Calculated properties

## lead tin telluride Pb₄SnTe₅ [I4/mmm, tetragonal]
GGA-PBEsol results
hole effective mass (harmonic mean over directions): 0.102 m₀
polycrystalline shear modulus in the Voigt-Reuss-Hill approximation: 27.84 GPa
VRH Young's modulus: 69.30 GPa
C11: 81.22 GPa
C12: 50.68 GPa